Compound, Symmetry, Theory, Remark, ΔH_f [eV per atom]
cubic MoAl2, Fm-3m, AM05, doubtful, 0.60